Calculated properties

Crystal  Symmetry  System  Method  Result
CaMn2P2  I4/mmm  +1% biaxial strain in the (001) plane  DFT (PBEsol)  cell parameter a 3.850 Å; lattice constant c 9.777 Å; density 4.857 g/cm3; mean nearest-neighbour (NN) spacing 2.389 Å; minimum distance from Ca to its nearest neighbors 3.024 Å; longest center-to-vertex distance in the Ca coordination polyhedron 3.111 Å
CoSnO3  R-3  -3% uniaxial strain along [0001]  BEEF-vdW  V/N 11.7 Å3/atom
InAlS$_{2}$  I-42d  -  mBJ+SOC  hole effective mass (harmonic mean over directions) 0.690 m₀
Ru$_{2}$Ni$_{6}$Si$_{3}$Ge  Pm  +1% biaxial strain parallel to (100)  PET-MAD-S 1.6 (machine-learned potential)  E$_{strain}$ 1.433 meV per atom; mean in-plane stress (negative in compression) 1.975 GPa